Relaxed structures from a DFT study of these cases:
- an N dangling bond (backed by two Si) with O in place of the N near the interface of Si3N4 on the polar faces of Al0.25Ga0.75N
- an N dangling bond (backed by two Si) near the interface of Si3N4 on the polar faces of Al0.25Ga0.75N

They can include metastable forms and reference structures, such as a clean host or a free molecule. Learned potentials proposed many of the starting structures, and made any amorphous part.

A periodic cell (Al20Ga55H20N145OSi50, charge -2), relaxed in r2SCAN:
291
Lattice="11.4786 0 0 -0.4415 11.4701 0 -0.3003 -0.2072 23.7841" pbc="T T T"
H 7.159 10.335 0.01
N 10.165 1.165 0.452
N 0.031 6.612 0.532
N 9.159 4.389 0.67
N 6.964 1.98 0.789
N 3.813 2.709 0.82
N 0.726 3.498 0.822
N 6.075 5.021 0.753
N 2.109 8.89 0.82
N 10.545 9.665 0.802
N 4.294 11.075 0.772
N 1.615 0.405 0.918
N 3.086 5.796 0.915
N 8.289 7.358 0.906
N 5.226 8.034 0.887
N 7.441 10.418 0.979
Ga 8.713 2.488 1.23
Al 0.381 1.66 1.342
Ga 10.126 7.841 1.32
Al 9.223 10.944 1.297
Ga 6.519 0.282 1.428
Ga 3.338 0.887 1.421
Ga 5.666 3.188 1.394
Ga 2.559 4.09 1.438
Ga 10.935 4.856 1.389
Ga 7.82 5.561 1.434
Al 4.746 6.261 1.433
Ga 1.778 7.039 1.362
Al 0.821 10.178 1.396
Ga 6.97 8.624 1.525
Ga 3.885 9.325 1.479
N 0.336 1.747 3.249
N 8.773 2.513 3.234
N 9.205 10.93 3.208
N 5.64 3.325 3.344
N 10.947 4.843 3.294
N 1.719 7.108 3.349
N 10.087 7.837 3.274
N 0.843 10.071 3.301
N 6.508 0.206 3.364
N 3.47 0.954 3.361
N 2.555 4.056 3.38
N 7.807 5.544 3.353
N 4.805 6.329 3.35
N 6.93 8.611 3.428
N 3.879 9.319 3.397
Ga 1.666 0.442 3.913
Ga 10.074 1.237 3.931
Ga 6.978 2.017 3.927
Ga 9.185 4.282 3.946
Al 3.023 5.826 3.919
Ga 10.528 9.646 3.918
Ga 3.882 2.754 3.98
Ga 0.786 3.515 3.954
Al 6.068 5.059 3.968
Ga -0.049 6.605 3.984
Ga 8.314 7.342 3.967
Al 5.198 8.079 4.001
Al 2.12 8.853 3.982
Ga 7.434 10.432 3.965
Ga 4.323 11.145 4.027
N 6.089 5.054 5.844
N 2.98 5.849 5.832
N 1.675 0.465 5.87
N 10.072 1.232 5.872
N 6.969 1.968 5.883
N 3.878 2.758 5.908
N 0.757 3.553 5.896
N 9.236 4.304 5.886
N -0.047 6.563 5.926
N 8.319 7.369 5.894
N 5.175 8.141 5.87
N 2.149 8.853 5.872
N 10.515 9.655 5.859
N 7.404 10.462 5.905
N 4.351 11.137 5.964
Al 6.528 0.225 6.53
Ga 0.363 1.747 6.545
Ga 8.738 2.504 6.519
Ga 5.65 3.267 6.54
Ga 2.553 4.054 6.527
Al 10.966 4.807 6.522
Ga 7.858 5.566 6.493
Ga 4.754 6.334 6.514
Al 1.706 7.101 6.492
Ga 10.096 7.88 6.532
Ga 6.958 8.651 6.505
Al 3.875 9.376 6.52
Ga 0.815 10.146 6.538
Ga 9.194 10.922 6.541
Ga 3.436 0.974 6.568
N 6.523 0.24 8.415
N 8.733 2.516 8.449
N 10.974 4.803 8.41
N 7.819 5.573 8.415
N 1.709 7.105 8.372
N 6.93 8.642 8.438
N 3.902 9.345 8.393
N 3.401 1.019 8.503
N 0.391 1.722 8.488
N 5.618 3.305 8.478
N 2.596 4.015 8.469
N 4.805 6.346 8.454
N 10.091 7.922 8.464
N 0.831 10.189 8.485
N 9.199 10.926 8.48
Ga 9.18 4.322 9.035
Al 6.087 5.065 9.04
Ga -0.052 6.614 9.032
Ga 8.299 7.378 9.024
Al 5.201 8.121 9.038
Al 1.69 0.464 9.149
Ga 10.073 1.251 9.11
Ga 6.95 2.013 9.127
Al 3.887 2.765 9.144
Ga 0.832 3.522 9.137
Ga 3.007 5.819 9.098
Ga 2.144 8.872 9.116
Ga 7.405 10.435 9.087
Ga 4.288 11.162 9.094
Ga 10.552 9.71 9.195
N 6.124 5.097 10.894
N 8.335 7.409 10.929
N 5.201 8.136 10.917
N 1.549 0.434 10.993
N 10.029 1.317 11.041
N 3.91 2.825 10.999
N 9.175 4.328 10.956
N 2.95 5.862 11.027
N -0.028 6.652 10.951
N 7.426 10.438 11.03
N 4.271 11.063 10.984
N 7.004 2.004 11.088
N 0.802 3.502 11.125
N 2.171 8.824 11.08
N 10.537 9.745 11.199
Ga 10.962 4.868 11.521
Ga 6.419 0.177 11.619
Al 0.332 1.699 11.638
Al 8.748 2.588 11.587
Ga 7.836 5.647 11.57
Ga 4.769 6.328 11.556
Ga 10.091 7.911 11.611
Ga 6.974 8.637 11.568
Al 3.923 9.336 11.613
Ga 5.644 3.322 11.683
Al 1.67 7.083 11.675
Ga 9.126 11.035 11.734
Ga 2.625 4.046 11.791
Ga 0.939 10.163 11.843
Ga 3.341 0.979 12.036
H 0.174 1.488 13.219
N 8.967 2.928 13.394
N 5.707 11.182 13.442
N 5.75 3.705 13.544
N 10.799 5.196 13.454
N 8.084 5.778 13.493
N 4.859 6.332 13.456
N 9.999 7.815 13.512
N 7.008 8.339 13.475
N 1.405 7.137 13.552
N 4.029 8.818 13.584
H 6.645 4.164 13.699
N 2.964 4.325 13.664
N 9.073 -0.046 13.787
H 4.589 1.781 13.774
N 1.505 9.788 13.835
H -0.007 4.527 13.86
Si 9.151 4.555 13.926
H 4.18 9.778 13.93
Si 8.399 7.417 14.012
Si 5.46 7.762 14.048
Si 4.585 4.799 14.148
Si -0.201 6.834 14.114
H 0.456 2.624 14.282
Si 2.382 8.348 14.314
H 9.399 10.959 14.32
Si 5.567 1.002 14.486
Si 8.808 1.681 14.543
Si 7.034 11.036 14.479
N 0.57 3.358 14.998
N 7.243 1.265 15.089
Si 2.208 3.866 15.101
Si 0.885 10.581 15.129
N 1.515 0.778 15.413
N 9.216 4.318 15.597
N 10.663 10.62 15.571
N 3.376 2.687 15.71
N 8.477 7.818 15.737
N 10.074 1.811 15.771
N 5.693 7.656 15.767
N 4.634 0.277 15.864
N 4.687 4.852 15.926
N -0.366 6.773 15.879
N 6.653 10.133 15.868
Si 10.622 3.43 16.002
N 2.818 8.038 16.019
Si -0.112 0.79 16.142
Si 3.037 1.126 16.156
H 9.081 5.118 16.198
N 1.952 5.21 16.268
Si 7.055 8.539 16.336
Si 4.569 3.328 16.768
Si 9.828 7.564 16.757
Si 4.375 7.882 16.767
N 1.297 10.005 16.785
Si 5.28 10.768 16.84
H 6.41 1.983 16.861
Si 0.507 5.716 17.005
Si 3.45 5.356 17.056
Si -0.352 10.183 17.179
N 5.715 2.325 17.534
N 11.064 4.175 17.463
Si 2.525 9.132 17.466
N 4.276 9.485 17.485
H 6.814 6.033 17.7
N 2.61 1.309 17.808
N 10.321 8.892 17.819
N -0.14 0.302 17.883
N 3.54 3.962 18.044
N 9.408 6.418 17.954
N 4.051 6.663 17.973
N 6.874 0.082 18.062
N 7.112 8.721 18.054
H 2.021 0.591 18.199
H 8.784 2.098 18.419
N 0.612 6.708 18.456
Si 7.935 5.975 18.65
Si 2.69 2.708 18.771
Si 7.398 10.326 18.75
Si 10.057 3.857 18.894
Si 5.932 1.264 18.983
N 9.624 2.175 18.99
N 8.353 4.407 19.19
Si 10.573 6.481 19.233
N 2.107 8.814 19.217
Si 10.365 0.663 19.279
N 8.995 10.642 19.381
Si 10.128 9.267 19.517
Si 6.517 8.1 19.607
Si 4.278 6.258 19.681
N 4.99 -0.074 19.814
N 1.303 3.001 19.805
Si 1.609 7.233 19.802
N 10.924 4.94 19.933
N 3.796 2.289 19.996
N 5.43 4.889 20.027
N 2.568 5.826 20.144
N 7.507 6.825 20.121
N 6.394 2.465 20.209
N 9.91 7.741 20.191
N 4.911 7.903 20.157
N 6.669 9.741 20.204
Si 7.106 4.029 20.283
N 2.147 0.287 20.377
Si 1.124 4.619 20.46
N -0.018 9.857 20.492
Si 1.731 10.034 20.452
Si 3.779 0.727 20.647
Si 4.892 3.353 20.602
Si 4.806 9.736 20.663
Si 1.13 1.575 20.892
N 10.987 0.919 20.992
H -0.376 10.683 20.987
Si 8.701 7.333 21.334
N 0.712 7.334 21.432
H 0.178 8.203 21.394
N 3.168 9.863 21.545
Si 7.296 10.066 21.801
O 8.574 0.083 22.026
N 7.338 4.301 22.027
N 0.758 4.79 22.177
N 9.545 5.987 22.216
N 8.2 8.692 22.204
N 4.07 0.934 22.329
N 4.501 3.637 22.26
N 5.567 10.168 22.276
Si 9.798 1.184 22.379
N 1.658 2.273 22.385
N 10.076 2.982 22.369
H 5.471 6.131 22.384
Si -0.167 6.208 22.5
Si 8.943 4.366 22.681
Si 5.757 4.738 22.783
Si 4.069 10.832 22.811
Si 3.414 2.404 22.884
Si 0.348 3.311 22.883
H 4.954 7.882 23.65
H 1.887 8.661 23.583
H 10.19 9.43 23.562
H 7.933 7.324 23.679

A periodic cell (Al20Ga55H20N145OSi50, charge -1, net moment 1 μB), relaxed in r2SCAN:
291
Lattice="11.4786 0 0 -0.4415 11.4701 0 -0.3003 -0.2072 23.7841" pbc="T T T"
N 10.205 1.236 0.507
N 0.049 6.635 0.518
N 9.178 4.4 0.681
N 6.975 2.004 0.849
N 3.842 2.715 0.841
N 0.791 3.543 0.845
N 6.096 5.032 0.764
N 2.13 8.902 0.842
N 10.57 9.698 0.824
N 4.283 11.075 0.786
N 8.325 7.368 0.933
N 5.262 8.056 0.907
N 1.643 0.428 0.961
N 3.12 5.817 0.958
N 7.516 10.482 0.982
Ga 8.749 2.475 1.209
Al 0.407 1.697 1.348
Ga 10.147 7.864 1.318
Al 9.286 11.02 1.34
Ga 6.539 0.282 1.384
Ga 3.367 0.901 1.45
Ga 5.686 3.207 1.415
Ga 10.956 4.869 1.385
Ga 7.847 5.579 1.435
Al 4.787 6.285 1.441
Ga 1.794 7.051 1.362
Al 0.85 10.198 1.419
Ga 2.601 4.105 1.46
Ga 7.022 8.676 1.479
Ga 3.913 9.327 1.503
N 0.372 1.771 3.276
N 8.799 2.522 3.256
N 10.972 4.854 3.304
N 10.12 7.855 3.288
N 0.874 10.084 3.329
N 9.254 10.951 3.255
N 6.531 0.205 3.356
N 3.499 0.965 3.396
N 5.66 3.338 3.375
N 2.589 4.068 3.411
N 7.832 5.553 3.367
N 4.84 6.342 3.37
N 1.743 7.12 3.367
N 6.962 8.637 3.413
N 3.903 9.325 3.426
Ga 1.69 0.457 3.916
Ga 10.109 1.262 3.942
Ga 7.006 2.018 3.902
Ga 9.206 4.29 3.94
Al 3.056 5.842 3.914
Ga 8.338 7.358 3.945
Ga 10.56 9.656 3.932
Ga 7.467 10.447 3.95
Ga 3.909 2.764 3.994
Ga 0.815 3.532 3.959
Al 6.098 5.069 3.973
Ga -0.026 6.615 3.983
Al 5.238 8.093 3.996
Al 2.146 8.861 3.994
Ga 4.356 11.15 4.027
N 3.007 5.854 5.846
N 1.699 0.466 5.894
N 10.106 1.237 5.9
N 6.992 1.963 5.893
N 3.899 2.757 5.938
N 0.782 3.554 5.92
N 9.259 4.309 5.899
N 6.113 5.052 5.861
N -0.024 6.564 5.939
N 8.341 7.37 5.896
N 5.204 8.139 5.883
N 2.171 8.857 5.898
N 10.545 9.657 5.886
N 7.43 10.464 5.913
N 4.375 11.135 5.984
Al 6.555 0.22 6.521
Ga 8.763 2.507 6.503
Ga 5.678 3.264 6.525
Ga 2.575 4.061 6.518
Al 10.987 4.808 6.517
Ga 7.882 5.569 6.486
Ga 4.782 6.33 6.509
Al 1.726 7.101 6.487
Ga 10.117 7.878 6.522
Ga 6.987 8.653 6.493
Al 3.902 9.371 6.515
Ga 0.838 10.151 6.547
Ga 9.217 10.924 6.534
Ga 3.459 0.968 6.559
Ga 0.392 1.746 6.555
N 6.54 0.219 8.429
N 10.994 4.795 8.416
N 7.83 5.56 8.426
N 1.728 7.1 8.379
N 6.948 8.63 8.442
N 3.926 9.332 8.408
N 3.425 1.004 8.524
N 0.421 1.705 8.53
N 8.759 2.507 8.45
N 5.635 3.288 8.488
N 2.614 4.012 8.483
N 4.831 6.321 8.472
N 10.108 7.914 8.468
N 0.849 10.195 8.522
N 9.215 10.918 8.491
Ga 9.2 4.316 9.023
Al 6.11 5.037 9.044
Ga -0.038 6.607 9.022
Ga 8.317 7.364 9.01
Al 5.226 8.095 9.024
Ga 10.089 1.24 9.104
Ga 6.983 2.001 9.086
Al 3.902 2.76 9.097
Ga 0.844 3.522 9.129
Ga 3.024 5.82 9.085
Ga 2.157 8.862 9.109
Ga 7.431 10.412 9.079
Ga 4.313 11.138 9.059
Al 1.721 0.457 9.166
Ga 10.561 9.696 9.186
N 9.192 4.315 10.947
N 6.128 5.003 10.939
N -0.02 6.645 10.945
N 8.341 7.383 10.919
N 5.209 8.09 10.912
N 3.902 2.766 10.997
N 2.964 5.845 11.033
N 7.429 10.412 11.041
N 4.263 11.051 11
N 1.686 0.454 11.09
N 10.066 1.297 11.05
N 7.038 1.98 11.059
N 0.817 3.497 11.129
N 2.179 8.809 11.078
N 10.556 9.756 11.207
Ga 10.965 4.869 11.523
Ga 6.463 0.168 11.591
Al 0.35 1.707 11.649
Al 8.783 2.58 11.575
Ga 5.669 3.229 11.627
Ga 7.859 5.623 11.581
Ga 4.783 6.275 11.554
Ga 10.095 7.903 11.602
Ga 6.981 8.598 11.562
Al 3.927 9.27 11.605
Ga 3.474 0.969 11.705
Al 1.667 7.073 11.671
Ga 2.603 4.059 11.778
Ga 9.127 11.027 11.758
Ga 0.94 10.119 11.87
H 0.226 1.5 13.223
H 3.708 1.118 13.283
N 6.086 0 13.42
N 8.93 2.944 13.381
N 10.786 5.201 13.446
N 6.971 8.284 13.447
N 8.068 5.773 13.497
N 5.002 6.112 13.451
N 1.385 7.15 13.54
N 9.982 7.819 13.495
N 2.95 4.275 13.649
N 4.048 8.696 13.553
N 5.571 3.137 13.716
N 9.012 -0.01 13.8
N 1.552 9.829 13.816
H 6.544 3.383 13.936
H -0.025 4.533 13.869
Si 9.141 4.565 13.93
Si 8.385 7.419 14.012
Si 5.481 7.622 14.045
H 4.25 9.629 13.952
Si -0.222 6.84 14.112
Si 4.553 4.652 14.203
H 0.44 2.639 14.284
Si 2.37 8.343 14.313
H 9.311 10.97 14.357
Si 5.595 1.332 14.452
Si 6.947 11.176 14.49
Si 8.828 1.717 14.562
N 0.544 3.387 14.983
N 7.251 1.38 15.14
Si 2.166 3.89 15.111
Si 0.864 10.593 15.114
N 1.501 0.794 15.377
N 10.641 10.637 15.543
N 9.202 4.319 15.596
N 10.091 1.831 15.748
N 3.361 2.724 15.692
N 8.451 7.859 15.719
N 4.646 0.448 15.765
N 5.679 7.66 15.755
N 6.578 10.178 15.798
N 4.707 4.818 15.931
N -0.39 6.79 15.861
Si 10.611 3.446 16.017
N 2.79 8.042 15.996
Si -0.125 0.796 16.15
Si 3.007 1.165 16.133
H 9.055 5.114 16.203
N 1.943 5.245 16.239
Si 7.024 8.593 16.318
Si 4.353 7.921 16.743
N 1.252 10.006 16.745
Si 4.54 3.323 16.825
Si 9.798 7.58 16.75
Si 5.259 10.856 16.799
H 6.441 2.055 16.956
Si 3.44 5.374 17.041
Si 0.49 5.745 17.002
Si -0.395 10.193 17.171
Si 2.486 9.161 17.444
N 4.221 9.565 17.381
N 11.08 4.189 17.456
N 5.68 2.338 17.577
H 6.842 5.948 17.558
N 2.581 1.341 17.777
N 10.267 8.908 17.808
N -0.166 0.313 17.873
N 9.402 6.412 17.924
N 4.047 6.682 17.932
N 3.497 3.986 18.04
N 7.051 8.766 18.031
N 6.811 0.09 18.076
H 2.014 0.613 18.185
N 0.582 6.754 18.428
Si 7.915 5.927 18.566
Si 2.691 2.712 18.789
Si 7.327 10.348 18.825
Si 10.066 3.865 18.889
Si 5.87 1.26 19.038
N 9.643 2.198 18.962
H 8.653 2.178 19.183
N 8.363 4.4 19.187
Si 10.549 6.507 19.232
N 2.073 8.854 19.17
Si 10.35 0.679 19.312
N 8.947 10.669 19.39
Si 10.045 9.282 19.513
Si 6.466 8.075 19.57
Si 4.252 6.24 19.658
N 4.953 -0.134 19.842
N 1.346 3.038 19.827
Si 1.589 7.27 19.773
N 3.864 2.24 19.939
N 10.943 4.967 19.913
N 5.399 4.876 20.009
N 7.446 6.762 20.005
N 2.547 5.858 20.095
N 4.849 7.871 20.113
N 6.409 2.478 20.209
N 9.82 7.75 20.187
N 6.608 9.672 20.244
N 2.122 0.319 20.334
Si 7.108 4.048 20.293
Si 1.649 10.064 20.416
Si 1.141 4.66 20.454
N -0.088 9.885 20.45
Si 4.909 3.335 20.609
Si 3.756 0.694 20.656
Si 4.682 9.648 20.663
Si 1.139 1.608 20.903
N 11.027 0.965 20.987
H -0.437 10.718 20.956
Si 8.616 7.181 21.293
H 0.131 8.229 21.338
N 0.677 7.369 21.373
N 3.011 9.836 21.525
O 8.427 0.863 21.847
Si 7.059 9.74 21.949
N 7.364 4.337 22.027
N 0.849 4.86 22.173
N 9.58 5.959 22.184
N 4.044 0.891 22.336
Si 9.8 1.403 22.313
N 4.525 3.606 22.266
N 7.895 8.308 22.27
N 5.335 9.906 22.302
N 1.697 2.303 22.393
N 10.216 3.118 22.405
H 5.438 6.109 22.379
Si -0.149 6.231 22.475
Si 8.985 4.382 22.692
Si 5.772 4.733 22.792
Si 3.949 10.755 22.817
Si 3.437 2.384 22.904
Si 0.433 3.39 22.901
H 1.906 8.684 23.604
H 10.259 9.502 23.583
H 7.953 7.371 23.687
H 4.973 7.931 23.671
H 7.274 10.392 23.721

A periodic cell (Al20Ga55H20N145OSi50, charge +2), relaxed in r2SCAN:
291
Lattice="11.4786 0 0 -0.4415 11.4701 0 -0.3003 -0.2072 23.7841" pbc="T T T"
H 7.179 10.313 0.016
N 10.168 1.176 0.452
N 0.031 6.624 0.536
N 9.162 4.398 0.675
N 6.968 1.985 0.826
N 3.815 2.716 0.83
N 0.725 3.509 0.83
N 6.074 5.027 0.762
N 2.114 8.896 0.829
N 10.549 9.672 0.809
N 4.294 11.083 0.775
N 8.29 7.362 0.915
N 5.228 8.041 0.898
N 1.621 0.416 0.954
N 3.079 5.798 0.965
N 7.444 10.418 0.987
Ga 8.728 2.497 1.238
Ga 10.122 7.851 1.331
Al 9.226 10.947 1.305
Ga 6.523 0.271 1.438
Ga 3.356 0.895 1.44
Al 0.371 1.676 1.351
Ga 5.663 3.2 1.41
Ga 10.934 4.867 1.401
Ga 7.824 5.567 1.445
Al 4.762 6.272 1.449
Ga 1.764 7.057 1.381
Al 0.821 10.172 1.408
Ga 2.549 4.075 1.459
Ga 6.974 8.625 1.54
Ga 3.89 9.33 1.491
N 8.78 2.508 3.243
N 9.211 10.928 3.219
N 0.342 1.745 3.26
N 10.953 4.84 3.307
N 10.092 7.836 3.286
N 0.849 10.074 3.313
N 6.514 0.203 3.376
N 3.474 0.951 3.379
N 5.646 3.319 3.36
N 2.56 4.055 3.399
N 7.811 5.541 3.364
N 4.806 6.324 3.363
N 1.726 7.107 3.365
N 6.935 8.607 3.445
N 3.884 9.319 3.413
Ga 1.669 0.44 3.926
Ga 10.081 1.23 3.938
Ga 6.986 2.011 3.934
Al 3.029 5.825 3.934
Ga 10.533 9.643 3.926
Ga 3.888 2.75 3.991
Ga 0.787 3.511 3.966
Ga 9.189 4.281 3.95
Al 6.075 5.055 3.976
Ga -0.047 6.603 3.991
Ga 8.32 7.337 3.974
Al 5.203 8.077 4.011
Al 2.127 8.855 3.994
Ga 7.442 10.426 3.97
Ga 4.33 11.139 4.035
N 1.683 0.456 5.891
N 10.087 1.222 5.888
N 6.978 1.955 5.901
N 3.884 2.747 5.93
N 0.766 3.537 5.917
N 9.243 4.295 5.898
N 6.095 5.04 5.859
N 2.988 5.839 5.851
N -0.038 6.553 5.939
N 8.327 7.355 5.908
N 5.181 8.124 5.889
N 2.154 8.847 5.894
N 10.527 9.647 5.875
N 7.413 10.45 5.918
N 4.358 11.126 5.984
Al 6.539 0.209 6.528
Ga 8.754 2.494 6.511
Ga 5.66 3.256 6.533
Ga 2.558 4.047 6.525
Al 10.973 4.797 6.52
Ga 7.865 5.553 6.495
Ga 4.765 6.317 6.519
Al 1.712 7.091 6.493
Ga 10.104 7.869 6.527
Ga 6.968 8.637 6.501
Al 3.884 9.361 6.523
Ga 0.822 10.14 6.548
Ga 9.202 10.911 6.538
Ga 3.443 0.959 6.564
Ga 0.374 1.732 6.558
N 6.531 0.21 8.433
N 10.987 4.786 8.418
N 7.822 5.549 8.432
N 1.721 7.09 8.384
N 6.94 8.62 8.445
N 3.916 9.325 8.414
N 3.417 0.998 8.528
N 0.413 1.696 8.53
N 8.753 2.497 8.454
N 5.625 3.279 8.494
N 2.605 4.002 8.488
N 4.821 6.311 8.479
N 10.101 7.905 8.47
N 0.842 10.188 8.523
N 9.208 10.911 8.491
Ga 9.194 4.307 9.024
Al 6.103 5.029 9.045
Ga -0.045 6.598 9.022
Ga 8.31 7.356 9.008
Al 5.218 8.087 9.025
Ga 10.083 1.231 9.107
Ga 6.977 1.992 9.085
Al 3.893 2.752 9.099
Ga 0.834 3.512 9.128
Ga 3.016 5.81 9.086
Ga 2.148 8.853 9.107
Ga 7.424 10.402 9.074
Ga 4.304 11.13 9.059
Al 1.713 0.45 9.168
Ga 10.554 9.688 9.18
N 6.128 4.999 10.946
N -0.019 6.639 10.95
N 8.341 7.378 10.922
N 5.21 8.082 10.918
N 3.901 2.761 11.01
N 9.191 4.31 10.951
N 2.967 5.835 11.047
N 7.432 10.405 11.039
N 4.261 11.045 11.006
N 1.688 0.454 11.104
N 10.069 1.293 11.055
N 7.037 1.974 11.063
N 0.818 3.494 11.138
N 2.177 8.8 11.081
N 10.556 9.749 11.206
Ga 10.962 4.864 11.518
Ga 4.787 6.271 11.545
Ga 6.467 0.158 11.574
Al 8.784 2.575 11.574
Ga 5.674 3.226 11.613
Ga 7.862 5.618 11.57
Ga 10.095 7.898 11.591
Ga 6.983 8.595 11.554
Al 3.925 9.263 11.597
Ga 3.48 0.96 11.707
Al 0.349 1.706 11.657
Al 1.666 7.067 11.667
Ga 9.132 11.021 11.742
Ga 2.604 4.051 11.761
Ga 0.938 10.113 11.85
H 0.227 1.529 13.242
H 3.771 1.135 13.294
N 6.104 -0.008 13.411
N 8.932 2.946 13.385
N 10.783 5.201 13.451
N 8.066 5.776 13.498
N 5.012 6.107 13.458
N 9.989 7.808 13.492
N 6.976 8.289 13.451
N 1.401 7.131 13.554
N 4.055 8.686 13.558
N 5.583 3.139 13.738
N 2.975 4.278 13.68
N 9.029 -0.008 13.798
N 1.566 9.811 13.814
H 6.564 3.377 13.936
H -0.029 4.53 13.862
Si 9.14 4.564 13.933
H 4.257 9.624 13.946
Si 8.389 7.422 14.009
Si 5.489 7.63 14.045
Si -0.219 6.832 14.117
Si 4.597 4.65 14.226
H 0.449 2.668 14.292
Si 2.385 8.336 14.313
H 9.33 10.966 14.344
Si 5.614 1.332 14.418
Si 6.967 11.171 14.474
Si 8.842 1.714 14.555
N 0.547 3.404 15.008
N 7.261 1.374 15.133
Si 2.151 3.934 15.146
Si 0.893 10.594 15.105
N 1.531 0.8 15.364
N 10.67 10.648 15.53
N 9.194 4.327 15.605
N 3.34 2.773 15.725
N 8.466 7.863 15.717
N 4.66 0.486 15.757
N 10.095 1.84 15.764
N 5.691 7.655 15.759
N 6.586 10.177 15.787
N -0.381 6.797 15.872
Si 10.605 3.463 16.03
N 4.727 4.843 15.955
N 2.814 8.042 16.011
Si -0.102 0.81 16.123
Si 3.027 1.178 16.119
H 9.033 5.125 16.205
N 1.956 5.277 16.265
Si 7.037 8.592 16.301
N 1.284 10.021 16.748
Si 4.556 3.359 16.845
Si 9.807 7.591 16.753
Si 4.379 7.935 16.754
Si 5.277 10.881 16.77
H 6.433 2.069 16.921
Si 0.489 5.761 17.015
Si 3.456 5.411 17.067
Si -0.366 10.203 17.151
N 4.235 9.592 17.367
N 11.072 4.216 17.47
Si 2.504 9.169 17.46
N 5.695 2.357 17.571
H 6.817 6.049 17.689
N 2.595 1.358 17.771
N 10.305 8.919 17.799
N -0.128 0.326 17.854
N 6.852 0.128 18.029
N 9.405 6.444 17.952
N 4.067 6.715 17.964
N 7.081 8.779 18.014
H 1.951 0.66 18.119
N 3.5 4.008 18.051
H 8.766 2.137 18.459
N 0.607 6.75 18.454
Si 7.931 5.995 18.647
Si 7.382 10.373 18.732
Si 2.678 2.73 18.792
Si 10.06 3.888 18.909
Si 5.913 1.28 19.014
N 9.643 2.208 18.97
N 8.362 4.435 19.201
Si 10.569 6.519 19.239
N 2.116 8.847 19.194
Si 10.372 0.693 19.265
N 8.989 10.683 19.344
Si 10.115 9.306 19.499
Si 6.521 8.146 19.585
Si 4.289 6.295 19.689
N 4.99 -0.066 19.811
N 1.316 3.029 19.826
Si 1.61 7.268 19.802
N 10.943 4.978 19.932
N 3.839 2.292 19.951
N 5.429 4.909 20.012
N 2.575 5.864 20.134
N 7.508 6.869 20.102
N 4.913 7.945 20.134
N 6.408 2.484 20.22
N 9.895 7.78 20.185
N 6.675 9.78 20.19
N 2.148 0.321 20.35
Si 7.117 4.049 20.297
Si 1.729 10.066 20.437
Si 1.139 4.652 20.477
N -0.019 9.886 20.459
Si 3.78 0.739 20.648
Si 4.898 3.374 20.609
Si 4.806 9.755 20.669
Si 1.124 1.591 20.902
N 10.986 0.936 20.981
H -0.384 10.7 20.974
Si 8.692 7.363 21.342
N 0.695 7.358 21.413
H 0.168 8.232 21.387
N 3.158 9.89 21.532
Si 7.293 10.098 21.798
O 8.569 0.111 22.015
N 7.334 4.328 22.033
N 0.766 4.813 22.187
N 9.545 6.01 22.209
N 8.191 8.721 22.203
N 4.069 0.953 22.325
N 4.491 3.654 22.258
N 5.561 10.187 22.268
Si 9.794 1.202 22.38
N 1.654 2.28 22.396
N 10.08 3.003 22.365
H 5.454 6.144 22.389
Si -0.171 6.229 22.508
Si 8.943 4.386 22.689
Si 5.752 4.755 22.796
Si 4.066 10.848 22.816
Si 3.413 2.416 22.896
Si 0.345 3.329 22.891
H 1.891 8.666 23.591
H 10.194 9.436 23.569
H 7.928 7.321 23.689
H 4.96 7.89 23.661
